DFT results

* Se1 Si2 in Cmcm, 2D form, 1 layer: DFT-LDA IP 4.77 eV
* Fe1 Ge2 in I4/mcm, Hf_Fe, 1 in 8: SCAN+rVV10 average DOS within approximately ±0.4 eV of the Fermi level 0.397 states/eV per atom, near-E_F spin polarization -9.40 %, maximum local spin moment 2.255 Bohr magnetons
* Mo2 S5 Te3 W2 in P3m1, Bi_Te (site 3 of 3), 1 in 9: rev-vdW-DF2 (remark: doubtful: the moment doesn't fit the electron count, so bands are partly filled on this k-mesh) net spin magnetic moment per cell 0.527 Bohr magnetons, maximum local spin moment 0.092 Bohr magnetons
* Ba1 Bi1 Li4 Sb1 in P2/m: DFT (PBEsol) average distance d_avg from Bi to the 7 nearest atoms 2.921 Å, average distance d_avg from Sb to the 7 nearest atoms 2.882 Å
* Ba2Au6ZnGa in R-3m, Si substituting for Ga, 1 in 4: DFT (PBEsol) average DOS within approximately ±0.4 eV of the Fermi level 0.412 states/eV per atom
* CdZn4Se2Te3 in Cm, P substituting for Te (next to 3 Cd and 1 Zn), 1 in 9: hybrid DFT (HSE06) (remark: doubtful) theoretical maximum gap around the Fermi energy 1.195 eV, net spin magnetic moment per cell 0.000 Bohr magnetons, maximum local spin moment 0.000 Bohr magnetons
* As2 Cd1 O7 Zn1 in P1: DFT (r2SCAN) (remark: doubtful: the cell and its end members may not have kept one structure) ΔH_mix relative to Zn2As2O7 (P-1) and Cd2As2O7 (P-1) -3.458 meV atom⁻¹
* O1 Y3 in P6322, V_Y⁰, 24-atom cell, Y-rich: MACE-MPA-0 (machine-learned potential) formation enthalpy 1.66 eV